Calculated properties

According to DFT-PBEsol, the band of the twist of SiH2 bonded to two Si (mixed with the rock of SiH3 bonded to Si; one mode per cell) at the reacting site after the step Si2H6(g) → Si2H5* + H* (at an adatom and the nearest rest atom (bare Si and bare Si)) on clean Si(111)-2×2 with adatoms (1.5 nm² cell) (remark: the product may have lower forms) has an ω_harm of 638 cm^-1.
At the DFT-PBEsol level, the band of the Si-O stretch of OH bonded to Si (the 2nd highest in wavenumber of 3 such; one mode per cell) at the reacting site after the step O-SiHCl2* + H2O → O-SiHCl(OH)* + HCl (earlier: SiHCl3 binds at O-H and loses Cl as HCl) on amorphous SiO2 surface with 4.1 OH groups per nm² (slab model with a cell area of 1.5 nm²) (remark: such values missed their lab check in r2SCAN+rVV10; one small patch, and a learned potential made the glass; the product may have lower forms) shows an ω_harm of 979 cm^-1.